At the r2SCAN+SOC level, PbSi4C (space group Imm2) shows a calculated band gap of 0.00 eV.